Computed values

At the DFT-r2SCAN level, a Sc₃In₂Ga(001) slab (No. 123) (Sc termination above Ga) shows an E_vac − E_F of 3.77 eV.
At the r²SCAN+U level, a Ca₂VO₄(010) slab (No. 55) (CaO termination above O) shows an occupied surface-state level above the bulk VBM of 0.13 eV and a scalar surface stress ½ Tr f (positive if tensile) of -0.3 N/m.
At the DFT-r2SCAN level, an O-form diphosphorus pentoxide(010) slab (O termination above P, from the bulk band edges) shows a valence band maximum below the vacuum level of 11.84 eV.
According to r²SCAN+U, a random solid solution of VGaO₃ (No. 15) has a mixing energy of 19.2 meV per atom, an enthalpic interaction parameter of 0.192 eV per shared site, a mass density of 5.64 g/cc and a (V − V_Vegard)/V_Vegard of 0.5 %.
At the r²SCAN+rVV10 with HSE06 band edges level, the point defect Te_Cd in Cd₂ZnTe₃ (No. 9) (position 4a, x/a = 0.0, y/b = 0.25, z/c = 0.5) shows a transition level ε(2+/+) measured from the VBM of 0.13 eV, a transition level ε(2+/+) measured down from the CBM of 1.63 eV, a transition level ε(+/0) measured from the VBM of 0.49 eV, a transition level ε(+/0) measured down from the CBM of 1.27 eV, a transition level ε(0/−) measured from the VBM of 1.39 eV and a transition level ε(0/−) measured down from the CBM of 0.37 eV.
At the r²SCAN+rVV10 with HSE06 band edges level, Fe on Mg's site in Mg2HgZnSe4 (I-42m) (in the growth that favours it most) shows an E_f(q = +1, E_F = E_VBM) of -0.78 eV, an E_f(q = 0, E_F = E_VBM) of 0.28 eV and an E_f(q = -1, E_F = E_VBM) of 2.76 eV.
According to r²SCAN with HSE06 band edges, the point defect Co_Zr in Ca₂ZrO₄ (No. 55) (defect formation energy minimized over growth conditions) (remark: further charges may be stable) has an E_form (E_F at midgap) of 0.66 eV.
At the DFT-r2SCAN level, a full-Heusler Ni₂MnAl(110) slab (Ni₂MnAl termination above Ni₂MnAl) shows an E_vac − E_F of 4.71 eV.